DFT results

- WGeSi (space group I4mm): PBE (remark: doubtful: it includes the strain energy of another functional's geometry) E$_{form}$ -0.07 eV per atom